Calculated properties

## Cd5ZnS2Te4 (P3m1), neutral Cd self-interstitial, 48-atom host supercell
HSE06 hybrid DFT results
theoretical widest gap near the Fermi level: 0.221 eV
theoretical gap between filled and empty levels: 0.055 eV